Simulation summary

fergusonite lutetium orthoniobate (C2/c, no. 15), Ru on the Nb site, dopant: Ru, 25% by PBEsol -> net spin magnetic moment per cell 1 μB, largest local spin magnetic moment μ_spin 0.500 μB
Cr1 H6 Rb3 (Fm-3m, no. 225), neutral Rb vacancy (12-fold site), 40-atom supercell by PBEsol -> net spin magnetic moment per cell 11 μB, largest local spin magnetic moment μ_spin 2.084 μB
ilmenite-type LiNbO3 (R-3), Zn substituting for Nb, 12.5% Zn by r2SCAN -> net spin magnetic moment per cell 3 μB, largest local spin magnetic moment μ_spin 0.611 μB
CsNiF3 (caesium nickel fluoride) (R3m, no. 160), Co on the Ni site (site 1 of 2), 1-in-6 replacement by PBEsol -> net spin magnetic moment per cell 5 μB, largest local spin magnetic moment μ_spin 2.590 μB
columbite-type tin(IV) oxide, Ag on the Sn site, 1-in-8 replacement by r2SCAN -> net spin magnetic moment per cell 1 μB, largest local spin magnetic moment μ_spin 0.346 μB
LiGaI4 (lithium tetraiodogallate) (I-4, no. 82), neutral Ga vacancy, 48-atom supercell by r2SCAN -> net spin magnetic moment per cell 1 μB, largest local spin magnetic moment μ_spin 0.334 μB
Cs4 Li1 Ni5 S8 (P1, no. 1), middle dopant pair by r2SCAN (remark: doubtful: the moment doesn't fit the electron count, so bands are partly filled on this k-mesh) -> net spin magnetic moment per cell 1.757 μB, largest local spin magnetic moment μ_spin 0.268 μB
Rb2CdCl2Br2 (I4/mmm), neutral Cu interstitial, 35-atom cell by DD-r²SCANH (remark: doubtful) -> net spin magnetic moment per cell 1 μB
rhombohedral barium metatitanate (R3m, no. 160), Cr on the Ti site, dopant: Cr, 25% by PBEsol -> net spin magnetic moment per cell 2 μB, largest local spin magnetic moment μ_spin 1.544 μB
Hf2 La1 Na1 O6 (Imm2, no. 44), neutral F interstitial defect, 30-atom supercell by PBEsol -> net spin magnetic moment per cell 1 μB, largest local spin magnetic moment μ_spin 0.445 μB
MgAl2O4 (magnesium aluminium oxide) (Cmcm, no. 63), W on the Mg site, 1-in-6 replacement by mBEEF -> net spin magnetic moment per cell 1.998 μB, largest local spin magnetic moment μ_spin 1.456 μB
F6 Hf1 Mn1 (Fm-3m, no. 225), neutral Mn on the Hf site, 32-atom supercell by r2SCAN -> net spin magnetic moment per cell 23 μB, largest local spin magnetic moment μ_spin 4.452 μB
O8 Pd3 Zn2 (C2/m, no. 12), neutral Zn on the Pd site (site 1 of 2), 26-atom supercell by r2SCAN -> net spin magnetic moment per cell 1.972 μB, largest local spin magnetic moment μ_spin 0.206 μB
ZrNCl (zirconium chloronitride), C on the N site in a sheet, 1-in-8 replacement by optB88-vdW (remark: doubtful) -> net spin magnetic moment per cell 0.101 μB, largest local spin magnetic moment μ_spin 0.033 μB
Ag1 Cl6 Cr1 Rb2 (Fm-3m, no. 225), neutral Rb on the Ag site, 40-atom supercell by BEEF-vdW -> net spin magnetic moment per cell 12 μB, largest local spin magnetic moment μ_spin 2.912 μB
Br3 Pb1 Tl1 (Cmcm, no. 63), S on the Br site (2-fold site), 1-in-18 replacement by r2SCAN -> net spin magnetic moment per cell 1 μB, largest local spin magnetic moment μ_spin 0.291 μB